First-principles data

Crystal	Space group	System	Functional	Remark	Result
LaTmO3	Pnma	interstitial La	r2SCAN with HSE06 band edges	further charges may be stable	zero-phonon line for hole capture in charge state +1 4.34 eV; relaxation energy E_rel (hole capture, initial charge +1) 0.99 eV; emission peak energy for radiative hole capture in charge state +1 3.35 eV; emission FWHM at 300 K for hole capture in charge state +1 0.60 eV
In2Se3	Imm2	Se on In's site	r2SCAN+rVV10 with HSE06 band edges	-	zero-phonon line (ZPL) for electron capture at q = 0 0.66 eV; reorganization energy for electron capture by the q = 0 defect 0.43 eV; mean phonon energy of the q → q − 1 electron-capture transition with q = 0 19 meV; lower limit on the Huang–Rhys factor for electron capture by a center of charge 0 22.2; classical electron capture barrier ΔE_b (initial charge 0) 0.03 eV
alpha-GeTe	R3m	Re on Ge's site	r2SCAN+rVV10 with HSE06 band edges	-	zero-phonon line (ZPL) for electron capture at q = +1 0.44 eV; reorganization energy for electron capture by the q = +1 defect 0.08 eV; PL band maximum ħω_max for radiative capture of a CBM electron in charge state +1 0.36 eV; emission FWHM at 300 K for electron capture in charge state +1 0.15 eV
Mg3Se2S	Cc	Tm on Mg's site, site 4a at 0 0.08 0	r2SCAN+rVV10 with HSE06 band edges	further charges may be stable	zero-phonon line for hole capture in charge state 0 3.28 eV; relaxation energy E_rel (hole capture, initial charge 0) 0.85 eV; ⟨ħω⟩ (h⁺ capture, initial q = 0) 26 meV; lower bound on the HR factor for hole capture at charge 0 32.2; classical barrier height E_b for nonradiative h⁺ capture at q = 0 1.72 eV; emission peak energy for radiative hole capture in charge state 0 2.42 eV